First-principles data

formula; case; method; remark; result
reaction HCOOH* → HCO* + OH* on Rh(111) precovered with 1.9 (MeCp) per nm²; surface cell area 1.57 nm²; optB88-vdW//rev-vdW-DF2; "the same calculation in rev-vdW-DF2 missed its lab check on clean surfaces' barriers; any barrier to entering the layer is left out"; energy of the activated complex relative to the reactant in the gas phase -0.37 eV
the reaction Ir(acac)3* → Ir(acac)2* + acac* on Ir(211) precovered with 5.5 CH3 per nm²; 1.82 nm² cell, acac: acetylacetonate; rev-vdW-DF2; "this method missed its lab check on clean surfaces' barriers; the clean surface's value is doubtful"; transition-state destabilisation relative to the clean surface, both energies referenced to the gas (positive = less stable) 3.39 eV
InMe3 adsorbed on chlorinated α-Al2O3(0001), with 5.1 terminal Cl and 5.1 bridging OH per nm²; molecularly adsorbed at 0.73 per nm²; ωB97M-V//r²SCAN+rVV10; "not checked against measurements; at best metastable, as a reacted form is lower in r2SCAN+rVV10"; ΔE_ads (negative means binding) -0.52 eV
(-111) surface of monoclinic HfO2, originally clean, then dosed with 0.8 HF per nm²; recoil ejection of HfF from the surface, outward normal recoil on the HfF moiety as a whole, bridging ligands shared with neighbours included, surface coordination 6 Hf-O/1 F-Hf, Hf 1.71 Å down from the highest atom, 1.31 nm² surface cell, 0 K; r²SCAN+rVV10 on r²SCAN geometries; not checked against measurements; neutral HfF removal energy at frozen geometry 22.97 eV
clean WC(0001), W-terminated; etch step CH3Cl(g) → CH3 (on 3 W) + Cl (on 3 W) (CH3Cl breaking its C-Cl bond), 0.88 nm² surface cell; r²SCAN+rVV10; -; "Cl-C separation at the saddle point (bond broken in the reaction) 2.08 Å; lower limit of the imaginary vibrational frequency at the transition state 411 cm^-1"
gas-phase oxidative addition Cu(hfac) + SiH2Cl2 → Cu(SiH2Cl)(hfac)Cl; hfac: hexafluoroacetylacetonate; PW6B95-D3(BJ)//ωB97X-D3(BJ); "the same calculation in ωB97M-V missed its lab check on transition metals' reaction enthalpies; a species has a lower, rearranged form; a species is a high-lying triplet, not what would really form"; enthalpy change from reactants to products at 298 K 157.0 kJ mol⁻¹
CH3 on Al/Sc-terminated Al3Sc(111) with preadsorbed Cp (3.0 nm⁻²); surface cell area 2.03 nm²; RPBE//rev-vdW-DF2; "the same calculation in rev-vdW-DF2 missed its lab check on clean surfaces; the surface itself rearranges; may include a further rebuilding of the surface"; binding energy to the surface (negative if bound) -1.37 eV
monoclinic zirconium(IV) oxide; complex of a C atom occupying an O lattice site and an Al atom occupying a Zr lattice site, charge 0, spin 1/2, on the O site with 3 Zr at a mean 2.09 Å, about C1 symmetry, nucleus: O with 4 Zr at 2.12 to 2.37 Å, 2.84 Å from the atom with the most spin; DD-PBE0 on HSE06 geometries; this charge is never the stable one; "¹⁷O hyperfine coupling (A_xx + A_yy + A_zz)/3 -9.41 MHz; ¹⁷O dipolar hyperfine coupling T (A∥ = a_iso + 2T) -2.56 MHz; ¹⁷O NQCC -1.07 MHz; Voronoi spin population of the atom 0.019 electrons"
amorphous Al2O3 sandwiched between TaN(001) electrodes with 4.8 additional O atoms/nm²; "Ta atom (bonded to 1 O at 2.02 Å and 5 N at 2.14 to 2.34 Å; bonded to the added O; 4.3 Å into the electrode from the electrode's other outer plane) at interstitial O (3.3 Å into the electrode from the electrode's outer plane) in a stack"; LAK ΔSCF on r²SCAN geometries; "atoms' shifts narrowly missed their lab check; one small model of the interface; the stack has a lower, rebuilt form; includes a wider rearrangement of the stack"; "Ta 4f binding-energy shift from gaseous TaF5 (Fermi-level reference for the solid, vacuum-level reference for the gas) -11.71 eV; E_B(Ta 4f) − mean E_B(Ta 4f, defect-free electrode interior) -0.07 eV"
carbon substituting for oxygen together with added hydrogen near the amorphous Al2O3/amorphous InGaZnO4 interface; distance from interface 2 into the amorphous InGaZnO4: 3.5 Å; HSE06 hybrid DFT; one site in one model; net magnetic moment (spin only) in charge state +3 0.00 μ_B
InGaZnO4 in the amorphous state; "In atom (bonded to 6 O; 3.49 Å from the defect) at an O vacancy holding one H (charge -1; as H on metal; the missing O was bonded to 2 In, 1 Ga and 1 Zn; nearest metals In at 1.8 Å, Zn at 1.9 Å, Ga at 2.3 Å, In at 2.6 Å and Zn at 3.0 Å)"; LAK on r²SCAN geometries; "such values missed their lab check, which had only other elements; a learned potential made the glass; it may ionize in a larger cell; metals trap two of the electrons, and in HSE06 such forms are almost never as stable as charge +1"; ¹¹⁵In nuclear quadrupole coupling constant (C_Q) -233 MHz
antiferrodistortive strontium titanium trioxide; Ru atom occupying a Ti lattice site, spin-1 center in the +2 charge state, symmetry close to C1; HSE06 hybrid DFT; some of the distortion may be the host's own; "total oxygen spin population 0.69 electrons; total ruthenium spin population 1.30 electrons; total strontium spin population 0.01 electrons; total titanium spin population 0.00 electrons"
tetragonal rutile tin(IV) oxide; Tc atom occupying a Sn lattice site, charge +1, spin 1, about C2h symmetry, nucleus: O with 3 Sn at 2.05 to 2.08 Å, 3.79 Å from the atom with the most spin, mean of 4 alike; r²SCAN on HSE06 geometries; -; "¹⁷O NQCC 6.42 MHz; Voronoi spin population of the atom 0.011 electrons"
a-In–Ga–Zn–O with cation ratio In:Ga:Zn = 2:3:1; "In atom (with a share of the trapped electrons; neighbours O at 2.21, 2.26, 2.50 and 2.52 Å; nearest metal In at 2.91 Å; 2.82 Å from the defect) at interstitial H (charge -1; as a hydroxyl; nearest metals Ga at 2.3 Å, Ga at 2.3 Å, Ga at 2.7 Å, In at 2.8 Å and In at 2.9 Å)"; r2SCAN meta-GGA; "such values missed their lab check, which had only other elements; a learned potential made the glass; metals trap two of the electrons, and in HSE06 such forms are almost never as stable as charge +1"; "¹¹⁵In nuclear quadrupole coupling constant (C_Q) -333 MHz; asymmetry η_Q of the quadrupole coupling tensor 0.14"
gas-phase reaction MoH2Cp2 + SiF(OSiH3)3 → MoH2CpF + Si(OSiH3)3(cyclo[CHCHCHCHCH]); "second reactant: a molecular model of a fluoride; surface modeled: silica"; ωB97X-D3(BJ); -; "entropy of activation at 298 K and 1 bar (singlet pathway, from separated reactants) -228.4 J/(mol K); ΔE_ZPE (singlet TS minus separated reactants) 5.4 kJ mol⁻¹"
surface step ZrF4* + AlH3* → AlH3F* + ZrF3* at the Al-terminated (110) facet of D0_23-type ZrAl3; -; r²SCAN+rVV10//rev-vdW-DF2; the same calculation in rev-vdW-DF2 missed its lab check; activation energy relative to the separately adsorbed reactants 1.39 eV